Computed values

## cubic NbN (niobium nitride) [Fm3̄m, #225], under a constant hydrostatic pressure of 8 GPa, in tension along [100], other stresses relaxed, stress and strain counted from the hydrostatic state
DFT (PBEsol) results
remark: in r2SCAN the structure is unstable, or nearly so, even before it's strained
σ_true (tension, ε = 1%): 7.21 GPa
σ_true (tension, ε = 2.5%): 15.9 GPa
σ_true (tension, ε = 5%): 26.5 GPa
σ_true (tension, ε = 7.5%): 32.6 GPa
σ_true (tension, ε = 10%): 36.2 GPa
σ_true (tension, ε = 12.5%): 37.7 GPa

## cubic Ru [Fm3̄m, #225], under a constant hydrostatic pressure of 8 GPa, in tension along [111], other stresses relaxed, stress and strain counted from the hydrostatic state
RPBE results
remark: past the first instability in r2SCAN
σ_true (tension, ε = 5%): 25.7 GPa
σ_true (tension, ε = 7.5%): 35.2 GPa
σ_true (tension, ε = 10%): 42.4 GPa
σ_true (tension, ε = 12.5%): 47.6 GPa
σ_true (tension, ε = 15%): 50.8 GPa
σ_true (tension, ε = 17.5%): 52.4 GPa

## hexagonal MoSi₂ (molybdenum silicide) [P6₂22, #180], C40 structure, in tension along [0001], other stresses relaxed
DFT (r2SCAN) results
remark: treated as a metal, though r2SCAN gives it a small gap
σ_true (tension, ε = 1%): 3.71 GPa
σ_true (tension, ε = 2.5%): 8.70 GPa
σ_true (tension, ε = 5%): 15.7 GPa
σ_true (tension, ε = 7.5%): 21.2 GPa
σ_true (tension, ε = 10%): 25.4 GPa
σ_true (tension, ε = 12.5%): 28.5 GPa

## WS2 [P63/mmc], 2H polytype, in tension along [10-10], other stresses relaxed
r2SCAN+rVV10 results
σ_true (tension, ε = 1%): 2.35 GPa
σ_true (tension, ε = 2.5%): 5.62 GPa
σ_true (tension, ε = 5%): 10.5 GPa
σ_true (tension, ε = 7.5%): 14.7 GPa
σ_true (tension, ε = 10%): 18.2 GPa
σ_true (tension, ε = 12.5%): 21.2 GPa

## cubic InAs (indium arsenide) [F4̄3m, #216], in uniaxial strain normal to (110), lateral lattice held
RPBE results
σ_true (tension, ε = 1.2%): 0.96 GPa
σ_true (tension, ε = 3%): 2.23 GPa
σ_true (tension, ε = 6%): 4.10 GPa
σ_true (tension, ε = 9%): 5.58 GPa
σ_true (tension, ε = 12%): 6.72 GPa
σ_true (tension, ε = 15%): 7.52 GPa

## monoclinic Ni-Sn compound Ni₃Sn₄ [C2/m, #12], Ni3Sn4-type structure, axes b < c < a, β = 105°, in tension along [001], other stresses relaxed
DFT (PBEsol) results
σ_true (tension, ε = 1%): 1.33 GPa
σ_true (tension, ε = 2.5%): 3.04 GPa
σ_true (tension, ε = 5%): 5.35 GPa
σ_true (tension, ε = 7.5%): 6.78 GPa
σ_true (tension, ε = 8.8%): 7.20 GPa
σ_true (tension, ε = 10%): 7.37 GPa

## cubic AlAs (aluminum arsenide) [F4̄3m, #216], under a constant hydrostatic pressure of 4 GPa, in tension along [100], other stresses relaxed, stress and strain counted from the hydrostatic state
DFT (r2SCAN) results
σ_true (tension, ε = 1%): 0.83 GPa
σ_true (tension, ε = 2.5%): 2.16 GPa
σ_true (tension, ε = 5%): 4.54 GPa
σ_true (tension, ε = 7.5%): 7.18 GPa
σ_true (tension, ε = 10%): 9.90 GPa
σ_true (tension, ε = 12.5%): 12.8 GPa

## cubic SiC [F4̄3m, #216], under a constant hydrostatic tension of 2 GPa, in tension along [100], other stresses relaxed, stress and strain counted from the hydrostatic state
DFT (r2SCAN) results
σ_true (tension, ε = 30%): 92.2 GPa
σ_true (tension, ε = 32.5%): 94.3 GPa
σ_true (tension, ε = 35%): 94.8 GPa
σ_true (tension, ε = 37.5%): 93.5 GPa
σ_true (tension, ε = 40%): 90.9 GPa